We ran MACE-MPA-0+D3(BJ) (machine-learned potential) on rhombohedral InScZnO₄ in R3m, rhombohedral and found that its C44 is 47.02 GPa, its Poisson's ratio ν_H in the Hill approximation is 0.342, its longitudinal acoustic velocity (polycrystalline average) is 6.182 km/s, its shear sound speed (polycrystalline) is 3.029 km/s and its Debye temperature Θ_D from the average sound velocity is 432.6 K.

We ran DFT-PBEsol on tetragonal Fe₂Co₃Pt₃ in P4̄m2, tetragonal (on the lattice of Fe2Co3Ni3) and found that its spin polarization around the Fermi energy is 6.75 % and its largest local spin magnetic moment μ_spin is 2.551 μB.

We ran PET-OMat-S+D3(BJ) (machine-learned potential) on trigonal SnPtS₄ in P3m1, trigonal and found that its volume is 20.2 Å^3/atom.

When Ga3AlB2N6 in Cm is calculated with MACE-MPA-0 (machine-learned potential) (remark: without LO-TO splitting), the top zone-centre optical mode is 910 1/cm.